First-principles data

- surface step PtF2* + H* → PtF* + HF* on the (111) face of platinum: r2SCAN+rVV10//rev-vdW-DF2 (remark: this method puts whole depositions too far uphill) ΔE of reaction with adsorbates at infinite separation -0.17 eV
- the reaction Al(CH3)3Cl* → Al(CH3)3* + Cl* on Al-terminated NiAl(100): optB88-vdW//rev-vdW-DF2 (remark: this method puts whole depositions too far uphill; a bond is so stretched that an adsorbate may be little more than its pieces) ΔE of reaction with adsorbates at infinite separation -0.20 eV
- pristine Re(0001) surface, reaction ZnEt2 → ZnEt* + Et* (dissociative adsorption), 1.05 nm² cell: r2SCAN+rVV10 (remark: not checked against measurements) energy of the product relative to the separated reactants -2.48 eV, ΔE_rxn from the separated reactants to the product, at the most favourable site found -2.94 eV
- the reaction Ir(CH2CH)(C2H4)* → Ir(C2H4)* + CH2CH* on Ir(100): rev-vdW-DF2 (remark: this method puts whole depositions too far uphill) ΔE of reaction with adsorbates at infinite separation -0.21 eV
- hydrogen-terminated germanium (110) with one Ge-H bond per top-layer atom, etch step (*Ge)(*GeH)2Ge(NH2) + HCl(g) → (*Ge)(*GeH)GeCl(NH2) + *GeH2 (HCl breaking the Ge-Ge chain bond), 1.36 nm² cell: HSE06-D3(BJ)//r2SCAN+rVV10 with a ωB97M-V cluster correction (remark: not checked against measurements) E(product) − E(separated reactants) 0.75 eV
- H loss from CH3OH* to give CH2OH* and H* on the Si-terminated (210) facet of HfSi (axis convention b < c < a): optB88-vdW//rev-vdW-DF2 (remark: not checked against measurements) ΔE of reaction with adsorbates at infinite separation 0.74 eV
- hydrogen transfer to the surface (N(CH3)2* → CH3NCH2* + H*) on Al-terminated Al3Ta(110) with an initial Al adatom density of 17.2 nm⁻², 1.4 nm² cell: RPBE//rev-vdW-DF2 (remark: not checked against measurements; the surface itself rearranges) ΔE of reaction with adsorbates at infinite separation 0.98 eV
- CH2CH* fragmentation step giving CH2* + CH* on a CoSi2(110) slab with an Co/Si mixed termination: rev-vdW-DF2 (remark: not checked against measurements) ΔE of reaction with adsorbates at infinite separation -0.04 eV
- the reaction CH3CH(CH3)N* → CH3C(CH3)N* + H* on Ni/Si-terminated NiSi(010) (axes b < a < c): r2SCAN+rVV10//rev-vdW-DF2 (remark: not checked against measurements) ΔE of reaction with adsorbates at infinite separation 0.14 eV
- Al(Me-amd)(CH3) dissociation on Co(0001) (Al(Me-amd)(CH3)* → Al(CH3)* + Me-amd*), Me-amd: N,N'-dimethylacetamidinate: r2SCAN+rVV10//rev-vdW-DF2 (remark: this method puts whole depositions too far uphill) ΔE of reaction with adsorbates at infinite separation 0.18 eV
- the reaction Al(N(CH3)2)(iPr-amd)* → Al(iPr-amd)* + N(CH3)2* on Al/Cu-terminated η2-CuAl(001) (axes b < c < a), iPr-amd: N,N'-diisopropylacetamidinate: optB88-vdW//rev-vdW-DF2 (remark: this method puts whole depositions too far uphill) ΔE of reaction with adsorbates at infinite separation 0.46 eV
- CH3CH2I* → CH3CHI* + H* step on the (0001) facet of Ru precovered with 1.3 DMPD per nm², 1.59 nm² cell, dmpd: 2,4-dimethylpentadienyl: r2SCAN+rVV10//rev-vdW-DF2 (remark: not checked against measurements) ΔE of reaction with adsorbates at infinite separation -0.05 eV
- Si0.5Ge0.5(100)-(2×1), with one Cl on each dimer atom, etch step (*Ge)(*Si)(*SiCl)GeCl + H(g) → (*Ge)(*Si)GeHCl + *SiCl• (H• breaking the Ge-Si dimer bond, from the Ge side), at a site with one Ge that starts bonded to Cl at 2.16, Si at 2.41, Si at 2.47 and Ge at 2.44 Å, whose 2.47 Å bond breaks, 1.22 nm² cell: rev-vdW-DF2//r2SCAN+rVV10 (remark: not checked against measurements; one random arrangement of the alloy) E(product) − E(separated reactants) -1.31 eV
- the reaction SiH2Cl2* → SiHCl2* + H* on Si-terminated PtSi(011) (axes b < a < c) precovered with 17.7 Pt per nm², 1.58 nm² cell: rev-vdW-DF2 (remark: not checked against measurements; an adsorbed state may be short-lived; it may split as it lands) ΔE of reaction with adsorbates at infinite separation -1.29 eV
- amorphous WO3, reaction W-O + HF → W-F + H-O of one molecule with one W-O bond, at one 1.69 Å bond picked as typical, with the attacked W bonded to 6 O, and the leaving O to 1 W: rev-vdW-DF2 on r2SCAN+rVV10 geometries (remark: the same calculation in r2SCAN+rVV10 missed its lab check on reaction energies; a learned potential made the glass; its cells are open ones, with large voids; the search is unsure in glasses with a metal; the attacked bond doesn't fully break) ΔE_rxn (vs. free molecule + empty glass, negative = favourable) -0.07 eV
- cyclo[CCCCHCHCH]* → CCHCHCHCC* on Rh(100): RPBE//rev-vdW-DF2 (remark: not checked against measurements) ΔE of reaction with adsorbates at infinite separation -1.37 eV
- LiF (100), ligand transfer F* + Hacac → acac* + HF, which hands acac to a top Li atom (originally bonded to 5 F), 1.18 nm² cell: RPBE//r2SCAN+rVV10 (remark: not checked against measurements; other bonds change too; the ligand ends on another atom) E_rxn, isolated reactants to isolated products 1.39 eV
- reaction H2* → 2 H* on Al-terminated Ni2Al3(10-11): RPBE//rev-vdW-DF2 (remark: not checked against measurements) ΔE of reaction with adsorbates at infinite separation -0.73 eV
- reaction Cu(hfac)(vtms)* + O* → Cu(vtms)* + CF3C(O)2CHC(CF3)O* on Cu(111), hfac: hexafluoroacetylacetonate, vtms: vinyltrimethylsilane, SiC5H12: rev-vdW-DF2 (remark: this method puts whole depositions too far uphill) ΔE of reaction with adsorbates at infinite separation 0.20 eV
- reaction HfH(cyclo[CCHCHCHCH])* → HfH* + cyclo[CCHCHCHCH]* on Hf/N-terminated HfN(100): optB88-vdW//rev-vdW-DF2 (remark: this method puts whole depositions too far uphill) ΔE of reaction with adsorbates at infinite separation 1.69 eV
- the reaction CH3NC(CH2)NCH3* → CH3NC(CH2)NCH2* + H* on Al/Cu-terminated θ-CuAl2(101): r2SCAN+rVV10//rev-vdW-DF2 (remark: not checked against measurements) ΔE of reaction with adsorbates at infinite separation -0.18 eV
- elementary step SiH3CH3* → SiH2CH3* + H* on Si-terminated MoSi2(10-11) (hexagonal phase): rev-vdW-DF2 (remark: not checked against measurements) ΔE of reaction with adsorbates at infinite separation -1.01 eV
- dissociation of adsorbed CH3NCH2 into CH3NCH* and H* on Al-terminated ZrAl3(110) (D0₂₃ structure): r2SCAN+rVV10//rev-vdW-DF2 (remark: not checked against measurements) ΔE of reaction with adsorbates at infinite separation -0.19 eV
- a-As2Se3, reaction As-Se + HCl → As-Cl + H-Se of one molecule with one As-Se bond, at one 2.4 Å bond picked as typical, with the attacked As bonded to 3 Se, and the leaving Se to 1 Se and 1 As at an angle of 97° to the bond: rev-vdW-DF2 on r2SCAN+rVV10 geometries (remark: the same calculation in r2SCAN+rVV10 missed its lab check on reaction energies; a learned potential made the glass; includes a lasting rearrangement of the glass) ΔE_rxn (vs. free molecule + empty glass, negative = favourable) 0.22 eV
- hydrogenated amorphous silicon carbide (SiC:H) with 42% H (modelled as Si40C44H60), reaction Si-H + CH3OH → Si-OCH3 + H2 of one molecule with one Si-H bond, mean over 3 typical bonds: r2SCAN+rVV10 (remark: this method missed its lab check on reaction energies; the glass is a bond-switching model) E(reacted glass) + E(gas-phase by-product) − E(pristine glass) − E(gas-phase reactant) -0.06 eV
- a-Nb2O5, reaction Nb-O + HF → Nb-F + H-O of one molecule with one Nb-O bond, at one 2 Å bond picked as typical, with the attacked Nb bonded to 6 O, and the leaving O to 2 Nb at an angle of 163° to the bond: rev-vdW-DF2 on r2SCAN+rVV10 geometries (remark: the same calculation in r2SCAN+rVV10 missed its lab check on reaction energies; a learned potential made the glass; other bonds change too; the search is unsure in glasses with a metal; the attacked bond doesn't fully break) ΔE_rxn (vs. free molecule + empty glass, negative = favourable) -0.67 eV
- surface reaction MoF5* + H* → MoF4* + HF* on the Si-terminated Mo5Si3(110) surface: r2SCAN+rVV10//rev-vdW-DF2 (remark: this method puts whole depositions too far uphill) ΔE of reaction with adsorbates at infinite separation 1.58 eV
- AlSb (110) surface, otherwise clean, reaction Cl* + H* → HCl(g) (recombinative desorption) at two bonded surface atoms (Al-Cl and Sb-H), 1.61 nm² cell: RPBE//r2SCAN+rVV10 (remark: not checked against measurements) reaction energy ΔEr to the isolated products 1.14 eV, reaction energy ΔE before by-product desorption, products adsorbed 1.18 eV, product desorption energy -0.04 eV
- the reaction C2H5* → CH3CH* + H* on Si/Ti-terminated C54-TiSi2(131) (axes a < b < c): rev-vdW-DF2 (remark: not checked against measurements) ΔE of reaction with adsorbates at infinite separation -0.10 eV
- hydroxylated rutile SnO2(110) (4.7 terminal OH nm⁻², 4.7 bridging OH nm⁻²), reaction O-ZnEt* + H2O → O-Zn(OH)* + C2H6 (co-reactant's ligand exchange; following O-H* + ZnEt2 → O-ZnEt* + C2H6; the grafted Zn is bonded to one O and one OH of the surface), 1.29 nm² cell: HSE06-D3(BJ)//r2SCAN+rVV10 (remark: not checked against measurements; other bonds change too; sensitive to the slab's thickness) energy of reaction between isolated reactants and isolated products -0.89 eV, product-complex energy relative to the separated reactants (products adsorbed, not yet desorbed) -1.31 eV, product desorption energy 0.42 eV
- bare Cu2O(111), reaction InMe3 → InMe2* + Me* (dissociative adsorption), 1.24 nm² cell: RPBE//r2SCAN+rVV10 (remark: not checked against measurements; the reference surface relaxed to a lower form; the surface rearranged as it relaxed) energy of reaction from isolated reactants to product -0.62 eV
- pristine bixbyite Y2O3(111) surface, ligand transfer O* + SiF4 → O-SiF3* + F*, which hands F to a top Y atom (originally bonded to 5 O), 1.94 nm² cell: r2SCAN+rVV10 (remark: not checked against measurements; the ligand ends on another atom) E(product) − E(separated reactants) -2.87 eV